Simulation summary

Task: estimate the r2SCAN result for NbCo$_2$Cu (Fm$\bar{3}$m).
Answer: lowest optical phonon at the zone centre (negative if imaginary) 212.8 cm⁻¹

Task: estimate the r2SCAN result for trigonal silver(I) dicyanamide (P3$_1$21).
Answer: lowest optical phonon at the zone centre (negative if imaginary) 10.94 cm⁻¹, mean electronic relative permittivity 3.618, long-wavelength refractive index (mean over directions) 1.902 and birefringence (extraordinary less ordinary index) 0.632

Q: What does HSE06 give for CoSb2-type iridium dinitride (under uniaxial strain of -2.4% in the [010] direction)?
A: The lowest optical phonon at the zone centre (negative if imaginary) is 186.5 cm⁻¹.

Task: estimate the PBEsol result for Ca$_4$GeSe$_5$ (I4).
Answer: lowest optical phonon at the zone centre (negative if imaginary) 76.54 cm⁻¹, mean electronic relative permittivity 7.562, mean lattice thermal conductivity at 300 K 3.688 W/(m K), lattice thermal conductivity across the c axis at 300 K 3.548 W/(m K), lattice thermal conductivity along the c axis at 300 K 3.970 W/(m K) and mean lattice thermal conductivity at 300 K with a single isotope of each element 3.759 W/(m K)

Task: estimate the rVV10 result for β-arsenic(III) telluride (biaxially strained by +1.6% in the (0001) plane, cell otherwise fixed).
Answer: lowest optical phonon at the zone centre (negative if imaginary) -60.31 cm⁻¹

Q: What does PBEsol give for Nb5Mo3 (P4/mmm) (+1% biaxial strain in the (100) plane)?
A: The lowest optical phonon at the zone centre (negative if imaginary) is 53.41 cm⁻¹.

Task: estimate the HSE06 result for Sc$_3$Ni$_2$Zn (P4/mmm) ((100) biaxial strain, ε = -1.2%).
Answer: lowest optical phonon at the zone centre (negative if imaginary) 88.06 cm⁻¹

Task: estimate the PBEsol result for Cu2NdGe2 (I4/mmm).
Answer: lowest optical phonon at the zone centre (negative if imaginary) 53.47 cm⁻¹

Task: estimate the CHGNet 0.3.0+D3(BJ) (machine-learned potential) result for W$_3$MoS$_5$Se$_3$ (P3m1).
Answer: lowest optical phonon at the zone centre (negative if imaginary) 12.43 cm⁻¹

Task: estimate the HSE06 result for Ca2RhNiZn (Imm2) (at 3 GPa).
Answer: lowest optical phonon at the zone centre (negative if imaginary) 117.4 cm⁻¹

Task: estimate the r2SCAN result for LaYBi$_2$ (R$\bar{3}$m).
Answer: lowest optical phonon at the zone centre (negative if imaginary) 82.50 cm⁻¹

Q: What does SG4 give for rubidium hexafluorotantalate(V) (RbTaF$_6$) (Fm$\bar{3}$m)?
A: The lowest optical phonon at the zone centre (negative if imaginary) is 17.25 cm⁻¹, the mean electronic relative permittivity is 1.687, the long-wavelength refractive index (mean over directions) is 1.299 and the birefringence (extraordinary less ordinary index) is 0.000.